Calculations on B2 PtAl with r²SCAN+rVV10 yield an atomic volume of 14.3 A^3/atom.